Calculated properties

EuPd2Pt2Ag (space group Imm2) was studied in HSE06, where its energy of formation equals -0.52 eV per atom.
ordered BeSn0.5Ge0.5As2 (space group I-4) (-1% biaxial strain in the (001) plane) was studied in HSE06, where its strain normal to the (001) plane equals 0.729 %.
Within r2SCAN+rVV10, WZrSe2Te2 (space group P3m1) is found to have a volume of 25.3 Å³ per atom.
Within r2SCAN, ZrGeO4 (space group Cmmm) (-2.25% biaxial strain in the (010) plane) is found to have a lattice constant a of 6.382 Å, a lattice constant b of 6.714 Å, a lattice constant c of 2.997 Å, a density of 5.892 g/cm³, a mean distance to the nearest neighbour of 1.899 Å and a shortest distance from O to its first shell of neighbours of 1.830 Å.